DFT results

PBEsol, with HSE06's band energies gives trigonal Sn4Ba2Te5Se (No. 164) (carriers: both) a magnitude of the Seebeck coefficient at a hole concentration of 10¹⁸ cm⁻³ in that model of 320 uV/K, a density of states effective mass m*_d of holes from HSE06 bands of 0.26 m₀ and an ambipolar carrier mobility of 205 cm² V⁻¹ s⁻¹.